Calculated properties

r2SCAN meta-GGA predicts that Ba<sub>2</sub>AgReO<sub>6</sub> [R-3] has a formation energy of -2.21 eV per atom.
r2SCAN meta-GGA gives Al6Si4C7N2 [R-3m] a volume of 10.8 Å³ per atom.
r2SCAN+rVV10 gives Na<sub>3</sub>GdH<sub>6</sub> [P2<sub>1</sub>/c] (remark: the magnetic order is undecided) a net magnetic moment of 0.70 μB per atom.
r2SCAN+U predicts that NiMnOF2 [P-1] has a volume of 11.7 Å³ per atom.
HSE06 hybrid DFT predicts that Dy4N2Se3 [C2/m] (remark: 4f levels left out) has a theoretical least direct gap of 2.29 eV.
r2SCAN meta-GGA predicts that V<sub>2</sub>PtN [P6<sub>3</sub>/mmc] has a net magnetic moment of 0.00 μB per atom.
DFT (PBE) predicts that hexagonal Sb<sub>2</sub>Te [P-3m1] has a theoretical band gap of 0.00 eV.
r2SCAN, on the structure from r2SCAN, of the electrons alone predicts that Ca2P2Se6 [P21/c] has a refractive index in r2SCAN of 2.476 and a birefringence in r2SCAN of 0.060.
r2SCAN meta-GGA gives ZrNb<sub>2</sub>H<sub>4</sub> [Fd-3m] a net magnetic moment of 0.00 μB per atom.
r2SCAN meta-GGA gives SrPtSi [P2<sub>1</sub>3] a volume of 23.0 Å³ per atom.
HSE06 hybrid DFT predicts that Na<sub>2</sub>CuSb [Cmcm] has a theoretical band gap of 1.01 eV.
r2SCAN+rVV10 gives PdTeCl<sub>2</sub> [P-1] a formation energy of -0.66 eV per atom.
r2SCAN+U predicts that FeHPO3 [Pnma] has a formation energy of -1.74 eV per atom.
r2SCAN+U+rVV10 predicts that NiMn2Cl6 [P2/m] has a volume of 21.1 Å³ per atom.
r2SCAN meta-GGA gives Rb2KTaSe4 [I-42m] a net magnetic moment of 0.00 μB per atom.
r2SCAN meta-GGA gives ZnAl<sub>3</sub>ZrN<sub>5</sub> [R3m] a volume of 11.2 Å³ per atom.
r2SCAN meta-GGA predicts that ordered Rb<sub>0.5</sub>K<sub>0.5</sub>NO<sub>3</sub> [R3m] has a formation energy of -1.05 eV per atom.
DFT (PBE) gives Ta<sub>3</sub>Ni<sub>2</sub>RuSi<sub>3</sub> [Amm2] a density of 11.10 g/cm³, an energy above competing phases of 74 meV/atom, a cohesive energy of 6.65 eV/atom and a states at Fermi level of 0.63 per eV per atom.
r2SCAN meta-GGA predicts that BeSiO<sub>3</sub> [Aem2] has a formation energy of -2.99 eV per atom.
r2SCAN meta-GGA predicts that ordered Mg<sub>0.5</sub>Zn<sub>0.5</sub>MnCo<sub>2</sub> [P4/mmm] has a net magnetic moment of 1.44 μB per atom.
r2SCAN+rVV10 predicts that TlBi<sub>3</sub>O<sub>4</sub>Cl<sub>2</sub> [P4/mmm] has a formation energy of -1.36 eV per atom.
r2SCAN meta-GGA gives NiBe [Pm-3m] a density of 6.48 g/cm³, a cohesive energy of 4.69 eV/atom and a states at Fermi level of 0.535 per eV per atom. As measured, it has a density of 6.252 g/cm³ (X-ray density).
r2SCAN meta-GGA predicts that NbOCl2 [C2/c] has a formation energy of -2.08 eV per atom. When NbOCl2 (C2) is measured, the formation enthalpy is -185.1 kcal/mol (298 K).
r2SCAN+rVV10 predicts that Br<sub>2</sub>O<sub>3</sub> [P1] has a net magnetic moment of 0.00 μB per atom.
r2SCAN meta-GGA predicts that CsH2AsO4 [P21] has a density of 3.62 g/cm³, an energy above competing phases of 6 meV/atom and a cohesive energy of 3.91 eV/atom. Measurements on CsH2AsO4 (I-42d) find a density of 3.53 g/cm³ (single crystal).
DFT (PBE) predicts that Ca<sub>4</sub>Ti<sub>3</sub>O<sub>10</sub> [I4/mmm] has a theoretical least direct gap of 2.29 eV.
HSE06 hybrid DFT predicts that BiHg<sub>3</sub>Se<sub>4</sub>Br [P6<sub>3</sub>mc] has a theoretical band gap of 1.87 eV.
G₀W₀@r2SCAN predicts that BaAl<sub>2</sub>H<sub>8</sub> [R-3m] has a theoretical excess of the least direct gap over the band gap by G0W0, before the exciton of 0.32 eV.
DFT (PBE) gives Cs<sub>3</sub>AgTe [Cmc2<sub>1</sub>] a formation energy of -0.54 eV per atom.
a study of an altermagnet's splitting in HSE06 (with r2SCAN's k-mesh correction) gives TlCu<sub>2</sub>O<sub>4</sub> [C2/c] a mean altermagnetic splitting in HSE06 of 0.070 eV.
r2SCAN+rVV10 predicts that Cs<sub>2</sub>Hg<sub>3</sub>I<sub>8</sub> [Cm] has a net magnetic moment of 0.00 μB per atom.
r2SCAN meta-GGA gives rhombohedral Gd2Fe17 [R-3m] a net magnetic moment of 1.52 μB per atom. When it is measured, the saturation moment per atom is 1.21 μB (Th2Zn17 type, 4.2 K).